DFT results

the study of a defect (r2SCAN, against HSE06's band edges) gives the fluorine interstitial (F_i) in scandium sesquioxide (Sc2O3) (space group Pna21) a ΔE_f of the defect at midgap under optimal growth conditions for its formation of 0.48 eV and a formation energy of interstitial F at mid-gap, referenced to elemental F of -2.90 eV.